Simulation summary

MoGeSi in I4mm, tetragonal
functional: r2SCAN meta-GGA
N(E) within ~0.2 eV of E_F: 0.086 states/eV per atom